Within DFT-r2SCAN, BaRhAg2 (R3m) is found to have a resistivity–mean free path product in the basal plane of 13.02 10⁻¹⁶ Ω m² and a ρλ product along [001] of 60.07 10⁻¹⁶ Ω m².